DFT results

Co$_2$Ni (space group I4/mcm) by EAM (force field) -> cell volume per atom 12 A^3/atom
PbCl$_2$ (space group P3m1) by rVV10 -> K$_0$ 21 GPa [expt.: PbCl2 (Pnma): bulk modulus = 34 GPa]
NaNbO3 (space group R3c) by GGA-PBE -> ΔE$_f$ -2.5 eV atom⁻¹ [expt.: NaNbO3 (Pbcm): formation enthalpy = -1315.9 kJ/mol (298 K)]
NiAg (space group R-3m) by LDA -> cell volume per atom 13 A^3/atom